Pb4Cu4TeSSe4 (P-1, No. 2), under biaxial strain of +1.2% in the (100) plane; hybrid DFT (HSE06); computed bandgap: 0.49 eV